DFT results

The etch step (*Ge)(*GeH)2GeF + HF(g) → (*Ge)(*GeH)GeF2 + *GeH2 (HF breaking the Ge-Ge chain bond) on H-Ge(110) surface with each top Ge atom singly terminated (1.36 nm² surface cell) was studied in r²SCAN+rVV10 (remark: not checked against measurements), where its reactant adsorption energy (negative if bound) equals -0.45 eV and its product energy minus the sum of the isolated reactant energies equals 0.36 eV.
The reaction O-SiH3* + N2O → O-SiH2(OH)* + N2 (oxidant's insertion; following O-H* + SiH3(NiPr2) → O-SiH3* + HNiPr2; the grafted Si is bonded to one O of the surface) on alpha-cristobalite SiO2 (101) surface, single silanol coverage 4.9 /nm² (1.63 nm² surface cell) was studied in ωB97M-V//r²SCAN+rVV10 (remark: not checked against measurements), where its adsorption energy before reaction (negative if bound) equals -0.29 eV, its E_rxn (separated products vs. separated reactants) equals -4.65 eV, its reaction energy from separated reactants to separated products, best site found equals -4.90 eV, its reaction energy from separated reactants to adsorbed products, before desorption equals -4.82 eV and its energy needed to release the adsorbed product into the gas phase equals 0.17 eV.
The reaction O-H* + MoO2Cl2 → O-MoO2Cl* + HCl (first ligand exchange) on Si0.5Ge0.5(100), with OH on each dimer's Si and H on its Ge, on alternate sides of the row (1.22 nm² surface cell) was studied in r²SCAN+rVV10 (remark: not checked against measurements; one random arrangement of the alloy), where its adsorption energy before reaction (negative if bound) equals -0.89 eV, its E_rxn (separated products vs. separated reactants) equals -0.46 eV, its reaction energy from separated reactants to adsorbed products, before desorption equals -0.87 eV and its energy needed to release the adsorbed product into the gas phase equals 0.41 eV.
Within rev-vdW-DF2//r²SCAN+rVV10, the ligand transfer F* + Al(CH3)3 → CH3* + AlF(CH3)2, which hands CH3 to a top Al atom (originally bonded to 2 O and 2 F) on surface-fluorinated α-Al2O3(0001), 10.2 F nm⁻² (1.37 nm² surface cell) (remark: not checked against measurements; the starting site has a lower form) is found to have an adsorption energy before reaction (negative if bound) of -1.24 eV, a reaction energy at infinite separation of both reactants and products of -0.48 eV, a reaction energy from the separated reactants to the adsorbed products, before desorption of -1.40 eV and an energy of the desorbed gaseous product relative to its adsorbed state of 0.92 eV.
Within RPBE//r²SCAN+rVV10, the reaction N-H* + MoO2Cl2 → N-MoO2Cl* + HCl (first ligand exchange) on Si(100)-(2×1) with one NH2 and one H per dimer, all NH2 on the same side of the dimer row (1.18 nm² surface cell) (remark: not checked against measurements) is found to have an adsorption energy before reaction (negative if bound) of 0.06 eV, an E_rxn (separated products vs. separated reactants) of 0.59 eV, a reaction energy from separated reactants to adsorbed products, before desorption of 0.26 eV and an energy needed to release the adsorbed product into the gas phase of 0.32 eV.
The etch step (*N)SiF3 + H2O(g) → *NH + SiF3(OH)(g) (H2O breaking the last Si-N back bond; once the site has reacted with 2 HF; the site also has a dative bond) on β-Si3N4(0001) surface with 6.0 NH2 and 6.0 NH groups per nm² (1.50 nm² surface cell) was studied in ωB97M-V//r²SCAN+rVV10 with a CCSD(T) cluster correction (remark: not checked against measurements; the reference surface relaxed to a lower form), where its adsorption energy before reaction (negative if bound) equals -0.52 eV, its reaction energy at infinite separation of both reactants and products equals -0.26 eV, its reaction energy from the separated reactants to the adsorbed products, before desorption equals -1.00 eV and its energy of the desorbed gaseous product relative to its adsorbed state equals 0.74 eV.
The reaction O-H* + Sn(NMe2)4 → O-Sn(NMe2)3* + HNMe2 (first ligand exchange) on hydroxylated monoclinic HfO2(-111) with 2.3 terminal and 2.3 bridging OH/nm² (1.31 nm² surface cell) was studied in rev-vdW-DF2//r²SCAN+rVV10 (remark: not checked against measurements), where its adsorption energy before reaction (negative if bound) equals -1.82 eV, its E_rxn (separated products vs. separated reactants) equals -1.97 eV, its reaction energy from separated reactants to separated products, best site found equals -2.56 eV, its reaction energy from separated reactants to adsorbed products, before desorption equals -2.56 eV and its energy needed to release the adsorbed product into the gas phase equals 0.59 eV.
Within rev-vdW-DF2//r²SCAN+rVV10, the reaction O-H* + SiH2Cl2 → O-SiH2Cl* + HCl (first ligand exchange) on hydroxylated wurtzite ZnO(0001), with 5.6 bridging OH per nm² (1.08 nm² cell) (remark: not checked against measurements; a more strongly bound state lies off this path; the polar slab has an unscreened field) is found to have an adsorption energy before reaction (negative if bound) of -1.34 eV.